| Formula | Space group | System | Method | Result |
|---|---|---|---|---|
| tetragonal In1 Ti2 W1 | P4/mmm, No. 123 | - | r2SCAN | volumetric mass density 9.41 g cm⁻³; cohesive energy E<sub>c</sub> 5.15 eV atom⁻¹; DOS(E<sub>F</sub>) 0.601 per eV per atom |
| orthorhombic N1 Os1 Re3 | Pmm2, No. 25 | - | r2SCAN | volumetric mass density 20.14 g cm⁻³; energy above the convex hull of competing phases 17 meV/atom; cohesive energy E<sub>c</sub> 7.19 eV atom⁻¹; DOS(E<sub>F</sub>) 0.41 per eV per atom |
| orthorhombic Mn1 N4 V1 Zn3 | Pmn2<sub>1</sub>, No. 31 | - | r2SCAN | enthalpy of formation -0.5 eV atom⁻¹ |
| tetragonal Co3 Si1 Y1 | P4/nmm, No. 129 | - | r2SCAN | volume per atom 15 Å³ per atom |
| tetragonal C3 Cr1 Nb2 | I4/mmm, No. 139 | - | r2SCAN | volumetric mass density 7.06 g cm⁻³; cohesive energy E<sub>c</sub> 6.92 eV atom⁻¹; DOS(E<sub>F</sub>) 0.204 per eV per atom |
| HfInGa2 | I-4m2 | - | r2SCAN | volumetric mass density 9.35 g cm⁻³; energy above the convex hull of competing phases 34 meV/atom; cohesive energy E<sub>c</sub> 3.95 eV atom⁻¹; DOS(E<sub>F</sub>) 0.29 per eV per atom |
| orthorhombic Hf1 P2 S6 | Fdd2, No. 43 | - | r2SCAN | bulk modulus K 13 GPa |
| monoclinic Fe2 Mg2 Se5 | C2/m, No. 12 | - | r2SCAN+rVV10 | calculated electronic band gap 0.4 eV |
| hexagonal Cr2 Ge1 Te3 | P6<sub>3</sub>/mmc, No. 194 | - | r2SCAN+rVV10 | volumetric mass density 6.42 g cm⁻³; energy above the convex hull of competing phases 151 meV/atom; cohesive energy E<sub>c</sub> 3.41 eV atom⁻¹; DOS(E<sub>F</sub>) 0.27 per eV per atom |
| LiZn2FeS4 | Pmc21 | (210) surface | r2SCAN | surface energy σ 0.5 J/m^2 |
| orthorhombic Cs2 F5 La1(110) slab | Cmcm, No. 63 | - | r2SCAN | ionization potential (IP) 6.8 eV |
| hexagonal Pt2 Se2 Sn1 | P6<sub>3</sub>/mmc, No. 194 | no spin | r2SCAN+rVV10 | enthalpy of formation -0.4 eV atom⁻¹ |
| trigonal In1 Mg1 Pd1 Sb3 | P3m1, No. 156 | - | r2SCAN+rVV10 | volumetric mass density 6.27 g cm⁻³; energy above the convex hull of competing phases 85 meV/atom; cohesive energy E<sub>c</sub> 3.19 eV atom⁻¹; DOS(E<sub>F</sub>) 0.33 per eV per atom |
| orthorhombic Fe7 Ga1 Pt4 | Pmmm, No. 47 | double counting: fixed, bands: pbesol, kelvin: 600 | PBEsol+DMFT at 600 K with a fixed double counting, paramagnetic | calculated paramagnetic-phase band gap from dynamical mean-field theory 0.0 eV; DMFT long-time local moment along one axis in the paramagnetic state, maximum over sites 2.58 μ_B; maximum instantaneous local moment along a single axis (DMFT) 2.80 μ_B |
| AlSbF8 | C2/m | - | r2SCAN | enthalpy of formation -3.0 eV atom⁻¹ |
| orthorhombic Cu1 O5 Te1 Ti1 | Pna2<sub>1</sub>, No. 33 | - | r2SCAN+rVV10 | volume per atom 12 Å³ per atom |